First-principles data

## K2Ti4O9 (space group C2/m, No. 12)
HSE06 hybrid DFT results
electronic contribution to the dielectric constant: 3.76
frequency of the lowest Γ-point optical mode: 68 cm^-1
frequency of the highest optical mode at the Γ point (LO–TO splitting included): 983 cm^-1

## BaP8 (space group P-1, No. 2)
strained cells' stresses (r2SCAN) results
P-wave modulus M as provided to AMSET: 79 GPa

## SrSCl (space group Cmce), wavelength: 355, thickness: 2000, diameter: 50, bias: 3, gap: HSE06, bands: semilocal
HSE06, with r2SCAN's spin-orbit correction results
theoretical absorber energy bandgap (E_g) in the photodiode: 3.02 eV

## TaWMo (space group Fmm2, No. 42)
Eliashberg theory (on r2SCAN's linear response, with PBEsol's spin-orbit correction) results
Sommerfeld coefficient γ (r2SCAN, SOC-corrected where applicable): 4.00 mJ/(mol K²)
anisotropic Eliashberg T_c (r2SCAN, with any spin-orbit correction): 0.0 K
r2SCAN electron-phonon coupling constant λ including any spin-orbit correction: 0.24
isotropic Eliashberg T_c (r2SCAN, SOC-corrected where applicable): 0.0 K
λ_ep⟨(ħω)²⟩: 103 meV²
r2SCAN logarithmically averaged phonon energy ħω_log, with the spin-orbit coupling correction if any: 17.9 meV

## chalcopyrite CdGeP2
evGW0 from r2SCAN results
evGW0 direct band gap: 1.73 eV
experiment: band gap = 1.72 eV (chalcopyrite)

## Fe5B3 (space group I4/mcm), (101) surface
r2SCAN meta-GGA results
work function: 4.6 eV

## NbSb (space group Cmcm, No. 63)
Eliashberg theory (on r2SCAN's linear response, with PBEsol's spin-orbit correction) results
Sommerfeld coefficient γ (r2SCAN, SOC-corrected where applicable): 3.02 mJ/(mol K²)
anisotropic Eliashberg T_c (r2SCAN, with any spin-orbit correction): 0.6 K
λ: 0.44
isotropic Eliashberg T_c: 0.5 K
clean-limit λ_L (r2SCAN, SOC-corrected where applicable): 95 nm
ξ_0 (clean limit, r2SCAN + any SOC correction): 606 nm

## MgNi3Si2 (space group P63/mmc)
DFT (PBEsol) results
cell volume per atom: 12 A^3/atom